First-principles data

crystal	space group	case	theory	remark	result
Sn(OH)$_{3}$–OSn(OH)$_{3}$ + H2O (aqueous Sn–O cleavage, SnO$_{2}$ cluster model)	-	no further explicit waters, etchant at 1 mol/L, hydrolysis	LC-ωPBE-D3(BJ)/SMD//B3LYP-D4	this method missed its lab check; includes the metal's uptake of water; the metal may hold too few waters; forms with a further bridge, which can be much lower, were left out	ΔG of the reactant complex vs. separated reactants (25 °C) -10.9 kJ mol⁻¹; Gibbs energy of the activated complex for tin–oxygen bond rupture minus that of the isolated reactants at 25 °C 26.4 kJ mol⁻¹; ΔG(separated reactants → product complex) at 25 °C 20.2 kJ mol⁻¹
beta-Si$_{3}$N$_{4}$	#176	aluminum dopant on a silicon site complexed with an oxygen interstitial (Al$_\text{Si}$–O$_\text{i}$), energetically preferred configuration in each charge state	HSE06 hybrid DFT	the supercell may bias an open shell's anisotropy; not checked against measurements	ΔE$_{f}$ (q = 0) at a hydrostatic volume change ΔV/V$_{0}$ = -1.5% 167 meV; ΔE$_{f}$ (q = 0) at a hydrostatic volume change ΔV/V$_{0}$ = +1.5% -167 meV; strain-induced shift in formation energy under -2% in-plane biaxial strain on (001), charge state q = 0 297 meV; strain-induced shift in formation energy under +2% in-plane biaxial strain on (001), charge state q = 0 -310 meV; E$_{form}$(ε = -1%) − E$_{form}$(ε = 0), uniaxial σ ∥ [100], q = 0, lowest-energy orientation 36 meV; E$_{form}$(ε = +1%) − E$_{form}$(ε = 0), uniaxial σ ∥ [100], q = 0, lowest-energy orientation -47 meV
N on O's site in amorphous In-Zn oxide (In:Zn = 1:1)	-	at an O site originally bonded to In at 2.08 Å, In at 2.12 Å, In at 2.15 Å	HISS	a learned potential made the glass; not checked against measurements, and a related check on crystals missed; one site in one model; may include the glass's own relaxation; includes a lasting rearrangement of the glass	(+/-) transition level below the conduction band 1.44 eV; (+/-) transition level above the valence band 1.40 eV
adsorbed SiCl on Si-terminated NiSi$_{2}$(111)	-	-	rev-vdW-DF2	-	minimum Si(ads)-Si(surf) bond distance 2.38 Å; smallest bond length between Si of the adsorbate and Ni of the surface 2.49 Å; Si–Cl bond length in the adsorbate 2.11 Å
diamond cubic Si	Fd-3m	interstitial N, net spin 0 μB at charge +1 and 1 μB at charge 0	r2SCAN meta-GGA	the carrier changes its orbital on the way; such barriers missed their lab check, and real ones can be far lower	classical hole-capture energy barrier from the crossing of the configuration-coordinate curves, initial charge 0 0.03 eV; ΔE$_{b}$ for h⁺ capture (Marcus), initial charge state 0 0.03 eV
zinc-blende SiGe	-	hydrogen interstitial (H$_\text{i}$), atomically ordered alloy, net magnetization 0 μB/cell (q = +1), 1 μB/cell (q = 0), metastable structure at q = 0	DD-r2SCAN	one charge is never the lowest (negative U)	(+/0) donor level above the valence band 0.77 eV; (+/0) donor level below the conduction band 0.33 eV
monoclinic HfO$_{2}$	-	yttrium dopant on a hafnium site (YHf), -1 charge state, excluding phonon scattering by free carriers, isotropic average	PBEsol (partly with r2SCAN force constants) + T-matrix and Boltzmann transport	the same calculation in r2SCAN missed its lab check on dopants that give free carriers; the defect's scattering is probably a little low; the host's anharmonic force constants fit less well than usual	phonon thermal conductivity at room temperature and a defect density of 1 × 10¹⁷ cm⁻³ 13.1 W/mK; lattice thermal conductivity κ$_{L}$ (300 K, 1e18 defects/cm³) 13.1 W/mK; lattice thermal conductivity (LTC) with 1 × 10^19 defects/cm^3 at room temperature 13.0 W/mK; lattice thermal conductivity (LTC) with 1 × 10^20 defects/cm^3 at room temperature 12.3 W/mK; phononic thermal conductivity at room temperature with 1 × 10²¹ defects per cubic centimetre 9.00 W/mK
single Cu dopant replacing a host atom 4.6 Å under the W(100) surface	-	-	r2SCAN+rVV10 on rescaled rev-vdW-DF2 geometries	the same calculation in rev-vdW-DF2 missed its lab check on pure metals	Cu_W defect formation energy with chemical potentials from solid Cu and solid W 1.77 eV
amorphous In-Zn oxide (In:Zn = 1:3)	-	O atom (bonded to 2 In and 2 Zn; 2.99 Å from the defect) at an O vacancy holding two H (charge +2; as one H on metal and a hydroxyl; the missing O was bonded to 2 In and 2 Zn; nearest metals Zn at 1.8 Å, Zn at 2.3 Å, In at 2.5 Å, In at 2.6 Å and Zn at 2.8 Å)	LAK on r2SCAN geometries	such values missed their lab check; a learned potential made the glass	¹⁷O C_Q -2.84 MHz
an isolated pair of neutral Se and Bi atoms	-	lowest electronic state found, relative to the separate atoms	scalar-relativistic CCSD(T)	not checked against measurements; lacks spin-orbit coupling, which matters here	two-body interaction energy at 1.8 Å separation 5.899 eV; two-body interaction energy at 2 Å separation 0.193 eV; two-body interaction energy at 2.2 Å separation -2.057 eV
4H-SiC	-	chromium interstitial (Cr$_\text{i}$), chemical potentials referenced to the elemental phases	rev-vdW-DF2 with HSE06 band edges	a lower state may be missing; not checked against measurements	midgap formation energy 5.50 eV; favored charge state for the Fermi level at the gap center 1 e
Cu	Fm-3m	free-standing 3.93 nm thick (100) film, 22 atomic layers, 300 K, current along [001]	PBEsol on rescaled r2SCAN geometries	not checked against measurements	ballistic conductance per unit width at E − E$_{F}$ = -0.2 eV 53.1 G₀/nm; ballistic conductance per unit width at E − E$_{F}$ = -0.1 eV 54.4 G₀/nm; ballistic conductance per unit width at E − E$_{F}$ = +0.1 eV 56.0 G₀/nm; ballistic conductance per unit width at E − E$_{F}$ = +0.2 eV 56.5 G₀/nm
hydroxylated (-111) face of monoclinic-phase ZrO$_{2}$ bearing 4.5 bridging OH groups per square nanometer	-	surface Zr atom (bonded to 6 O, and to Br of the adsorbate; 1.7 Å below the adsorbate-free surface's top heavy atom) beside reacted HBr (split into Br (on Zr) and H (on O)), 0.75 nm⁻² coverage	r2SCAN ΔSCF on r2SCAN+rVV10 geometries	its lab check passed, but had no case like this; other products may be lower; less sure for a transition metal in a compound	zirconium 3d5/2 core-electron binding energy shift (ΔCEBE) from the same level in the substrate 0.09 eV; Zr 3d5/2 CLS in the initial-state approximation, relative to the substrate peak 0.10 eV; final-state (screening) contribution to the Zr 3d5/2 binding energy shift from the substrate line -0.01 eV
Pca2₁ HfO$_{2}$ with Sc on 9.38% and P on 9.38% of the cation sites	-	σ = 0, Hf$_{26}$Sc$_{3}$P$_{3}$O$_{64}$ SQS (one configuration), monodomain, direction 1 = longest axis, direction 3 = +P defined from the fluorite structure	r2SCAN+rVV10	not checked against measurements	stiffness tensor element c$_{44}$ 81 GPa; stiffness tensor element c$_{55}$ 60 GPa; stiffness tensor element c$_{66}$ 83 GPa
β-Ga2O3 (C2/m) with Ta on 8.33% of the Ga sites (3.2×10²¹ cm⁻³)	-	periodic array of neutral dopants, site beside 6 O, at the undoped r2SCAN lattice	r2SCAN meta-GGA	not checked against measurements; dopant states pin the Fermi level, so the carrier count is an estimate	spin-orbit correction to the Fermi energy measured from the conduction band minimum of the undoped host with rigid bands at the same electron density -0.001 eV
TiO$_{2}$ (anatase, 8 f.u. cell, 6 Hf in place of Ti)	-	one SQS realization, zero-stress geometry, symmetry C2/m, undistorted anatase axes a ≤ b, monodomain at 0 K with strain held fixed	DFT (PBEsol)	the same calculation in r2SCAN+rVV10 missed its lab check	average static dielectric constant 19.8; static relative permittivity along the a axis 22.7; b-axis static dielectric constant 21.6; static ε$_{r}$ along c 14.9
α-cristobalite SiO$_{2}$(101) with single silanols (one OH per surface Si) at 4.9 per nm²	-	reaction O-Hf(NEt2)3* → O-Hf(NEt2)(NEtCHMe)* + HNEt2 (hydrogen transfer between ligands; following O-H* + Hf(NEt2)4 → O-Hf(NEt2)3* + HNEt2; the grafted Hf is bonded to one O and one OH of the surface), surface cell area 1.63 nm²	r2SCAN+rVV10	not checked against measurements; other bonds change too	reaction energy ΔE$_{r}$ to the isolated products 1.93 eV; surface reaction energy excluding product desorption 0.80 eV; product desorption energy 1.13 eV
Ru(0001) slab with an ordered (2×2) overlayer of O adatoms in threefold hcp positions (¼ monolayer)	-	Si atom (in SiH; bonded to H, and to 3 Ru of the surface) of reacted SiH4 (split into SiH2 (on Ru) and 2 × H (on Ru)), 0.99 nm⁻² coverage	r2SCAN+rVV10	other products may be lower	d_Si-H 1.48 Å; minimum Si–Ru bond distance to the substrate 2.33 Å; maximum Si–Ru bond distance to the substrate 2.35 Å; vertical position with respect to the top non-H surface atom prior to adsorption 0.6 Å
ruthenium cluster (n = 5) on a bare TaC(100) substrate	-	adsorption only, no surface reaction	DFT (PBEsol)	the same calculation in r2SCAN+rVV10 missed its lab check	energy of the heaped or upright form less the flat-lying form -0.01 eV
gaseous Se(iPr)	-	name: isopropylselenium	CCSD(T)//ωB97X-D3(BJ)	not checked against measurements	VIE 8.61 eV; IE_ad 8.56 eV; electron affinity (vertical) 1.82 eV; adiabatic EA 1.89 eV; negative-ion vertical detachment energy 1.91 eV
AlN	-	molybdenum dopant on an aluminum site (MoAl)	r2SCAN with HSE06 band edges	-	no-phonon line energy for electron trapping by the defect in charge state +2 3.80 eV; Franck-Condon shift d$_{FC}$ for capture of an electron by a center of charge +2 0.76 eV; average vibrational quantum for electron capture by a centre of charge +2 96 meV; lower bound on the Huang–Rhys factor S for electron capture in charge state +2 7.9; classical barrier height E$_{b}$ for radiationless electron capture at defect charge +2 3.02 eV; free-to-bound emission linewidth at room temperature (electron capture in charge state +2) 0.65 eV
Ir(111), with a quarter layer of O in fcc hollows (2×2)	-	surface Ir atom (bonded to H and 9 Ir; 1.2 Å below the adsorbate-free surface's top heavy atom; one of 2 alike) beside intact adsorbed SiMe2(NMe2)2, coverage 0.98 per nm²	r2SCAN on r2SCAN+rVV10 geometries	-	initial-state Bader charge of Ir (no core hole) -0.04 e; q$_{Bader}$(Ir) with the core hole (hole charge included) -0.20 e
adlayer of atomic Si on Si-terminated hexagonal MoSi2(10-11)	-	1.07 nm² surface supercell	optB88-vdW//rev-vdW-DF2	not checked against measurements	mean formation energy per adsorbate at 0.9 per nm², against SiH$_{4}$(g) and H$_{2}$(g) -0.45 eV; mean formation energy per adsorbate at 3.7 per nm², against SiH$_{4}$(g) and H$_{2}$(g) -0.32 eV; mean formation energy per adsorbate at 5.6 per nm², against SiH$_{4}$(g) and H$_{2}$(g) -0.17 eV; mean formation energy per adsorbate at 7.5 per nm², against SiH$_{4}$(g) and H$_{2}$(g) -0.13 eV; mean formation energy per adsorbate at 9.4 per nm², against SiH$_{4}$(g) and H$_{2}$(g) -0.08 eV; mean formation energy per adsorbate at 11.2 per nm², against SiH$_{4}$(g) and H$_{2}$(g) -0.06 eV
InGaZnO$_{4}$ (amorphous, low density, 5.24 g/cm³)	-	O atom (bonded to 2 Ga and 1 Zn; 2.93 Å from the defect) at an O vacancy holding one H (charge +1; as H on metal; the missing O was bonded to 2 Ga and 1 Zn; nearest metals Ga at 1.8 Å, Ga at 1.9 Å, Zn at 2.6 Å, Zn at 3.0 Å and Zn at 3.2 Å)	HSE06 on r2SCAN geometries	such values missed their lab check; a learned potential made the glass	¹⁷O C_Q 5.24 MHz
hcp Ru(0001) / 7.2 C atoms per nm² / CsCl-type RuAl(110) junction	-	bottom-up layer order, 15:8 surface-cell ratio, up to 2% applied strain, close-packed rows parallel	r2SCAN meta-GGA	this method missed its lab check; an idealized interface; it has moments that may be an artifact	smallest work of separation among the possible fracture planes 3.80 J m-2
Hf$_{0.5}$Zr$_{0.5}$O$_{2}$ (polar orthorhombic Pca2₁) doped with Y on 6.25% of the cation sublattice and charge-balanced by vacancies on 1.56% of O sites	-	coherently strained (111) film, +1% biaxial, disorder represented by one Hf$_{15}$Zr$_{15}$Y$_{2}$O$_{63}$ quasirandom cell, single ferroelectric domain, 1-axis long, 3-axis parallel to the fluorite-referenced polarization	DFT-LDA	not checked against measurements	e33 -1.29 C m⁻²; e31 -1.03 C m⁻²; e32 -1.43 C m⁻²; e15 -0.12 C m⁻²; e24 0.75 C m⁻²
conversion of adsorbed RhF$_{2}$ and adsorbed hydrogen into adsorbed RhF and adsorbed HF on Rh(111)	-	-	RPBE//rev-vdW-DF2	the saddle is only one stage's, and another may be higher; DFT didn't follow the whole path	E$_{TS}$ − E$_{IS}$, with the reactants adsorbed separately as the initial state 0.84 eV
hexagonal GeO$_{2}$	-	hydrogen interstitial (H$_\text{i}$), charge 0, spin 1/2, about C1 symmetry, nucleus: H with 1 O at 0.98 Å, part of the defect, 2.82 Å from the atom with the most spin	HSE06 hybrid DFT	this charge is never the stable one	¹H isotropic hyperfine coupling constant 20.5 MHz; T(¹H) (A∥ = A$_{iso}$ + 2T) 5.01 MHz; Voronoi spin population of the atom 0.017 electrons; PAW-sphere s spin population of the atom 0.005 electrons; net p-electron spin within the atom's projector augmented-wave sphere 0.001 electrons
orthorhombic Si$_{2}$N$_{2}$O	#36	carbon dopant on a nitrogen site complexed with a hydrogen interstitial (C$_\text{N}$–H$_\text{i}$), charge -1, spin 1/2, about C1 symmetry, nucleus: O with 2 Si at 1.60 to 1.64 Å, 2.34 Å from the atom with the most spin	r2SCAN on HSE06 geometries	this charge is never the stable one	C$_{Q}$(¹⁷O) -5.06 MHz; Voronoi spin population of the atom 0.050 electrons
the gas-phase dissociative electron attachment e⁻ + Mo(NtBu)2(NH2) → Mo(NtBu)2 + NH2⁻	-	-	ωB97M-V//ωB97X-D3(BJ)	not checked against measurements; a ground state's spin is unsure	0 K thermochemical limit for the reaction 3.41 eV
surface reaction ScCl$_{3}$(ads) → ScCl$_{2}$(ads) + Cl(ads) on Al/Sc-terminated Al$_{3}$Sc(111) with 10.3 Sc adatoms per nm²	-	1.16 nm² surface supercell	harmonic transition-state theory on RPBE//rev-vdW-DF2	may be too fast, as any rise to the separated fragments isn't counted	log10 of the reaction probability per gas-surface collision at 300 °C 0.0
gas-phase dissociative ionization e⁻ + AlH3(NMe3) → AlH3 + NMe3⁺ + 2 e⁻	-	-	r2SCAN-D4//ωB97X-D3(BJ)	not checked against measurements	0 K thermochemical limit for the reaction 8.86 eV